At the HSE06 level, a Zn atom occupying a Si lattice site (Zn_Si) in TcSi (P213) (substitution level 1/16) shows a DOS within ~0.4 eV of EF of 0.471 states/eV per atom.
At the HSE06 level, Ni3Cu5 (Cmmm) shows a DOS within ~0.4 eV of EF of 0.422 states/eV per atom, a Hill-averaged shear modulus GH of 42.25 GPa, an E_VRH of 116.1 GPa, a Poisson's ratio (Voigt–Reuss–Hill average) of 0.374, a polycrystalline longitudinal elastic wave velocity vl of 4.815 km/s and a polycrystalline transverse sound velocity of 2.160 km/s.